Simulation summary

V_O defect in amorphous InGaZnO<sub>4</sub> with a low density of 5.24 g/cm³, mean over samples, Fermi level at the conduction band minimum, against ½O2 by HSE06 (relaxed in HSE06) (remark: a learned potential made the glass; not checked against measurements) -> formation plus migration energy for long-range diffusion, from the lowest-energy site, charge state +2 4.15 eV